When the (110) surface plane of CoAgAl2 [P4mm, no. 99] (6.8 Å thin film) is calculated with MACE-MPA-0 (machine-learned potential), the surface energy is 1.0 J m-2.